Simulation summary

r2SCAN meta-GGA run on strontium tantalum fluoride SrTaF7 in P2_1/m, Se substitutional on F (site 3 of 5), substituted fraction x = 1/28 finished: total spin moment m_s of the cell = 1 Bohr magnetons, largest on-site spin moment = 0.661 Bohr magnetons